gaseous Ru(CO)2(PMe3)⁻, doublet, anion of: dicarbonyl(trimethylphosphine)ruthenium | ωB97X-D3(BJ) | Ru partial atomic charge (Hirshfeld): -0.09 e | Hirshfeld partial charge on each coordinated CO: -0.43 e | Hirshfeld charge on the trimethylphosphine ligand: -0.04 e | Hirshfeld spin population on the Ru atom: 0.64 | ρ_spin per CO ligand (Hirshfeld): 0.13 | trimethylphosphine ligand spin population (Hirshfeld analysis): 0.10
3C-SiC in F-43m, Ga on C's site, charge +2, 3 unpaired electrons, no free-carrier scattering, 1e20 defects/cm³ | HSE06 (partly with r2SCAN force constants) + T-matrix and Boltzmann transport (remark: the same calculation in r2SCAN missed its lab check on dopants that give free carriers; the defect's scattering is probably a little low; leaves out scattering by the defect's spin or reorientation; from a small supercell, whose images affect the defect strongly) | average rate of phonon scattering by defects at 2 THz from bond-stiffness changes alone: 0.23 ns⁻¹ | average rate of phonon scattering by defects at 3 THz from bond-stiffness changes alone: 1.3 ns⁻¹ | average rate of phonon scattering by defects at 4 THz from bond-stiffness changes alone: 4.9 ns⁻¹ | average rate of phonon scattering by defects at 6 THz from bond-stiffness changes alone: 150 ns⁻¹ | average rate of phonon scattering by defects at 8 THz from bond-stiffness changes alone: 150 ns⁻¹ | average rate of phonon scattering by defects at 12 THz from bond-stiffness changes alone: 110 ns⁻¹